Simulation summary

[one-shot HSE06 on r2SCAN+rVV10 orbitals and geometries] a free-standing (110) film of 6 cation layers cut from tetragonal (P42/nmc) Hf0.5Zr0.5O2, indexed on a 3.6 × 3.6 × 5.2 Å cell, Hf and Zr in alternate planes, with 1 × (3 O replaced by 2 N) on each face per 26 Å² cell (remark: not checked against measurements; the film left that phase as it relaxed, and what it became depends on the search): surface excess energy per unit area, averaged over the top and bottom surfaces and referenced to the crystal and free NH3 and H2O at 0 K = 4.098 J/m², energy above the monoclinic bulk (space group P21/c), with NH3 and H2O referenced to the free molecules at 0 K = 1243.9 meV per cation, reaction energy per 3 O replaced by 2 N in the bare film, consuming NH3 and releasing H2O (negative if favorable) = 3.741 eV
[r2SCAN-D4//PBE0-D3(BJ)] the gas-phase reaction CH3CCC(CH3)O → CH3C(O)CCCH2 + H (remark: not checked against measurements): heat of reaction, ΔH, at 298 K = 345.4 kJ mol⁻¹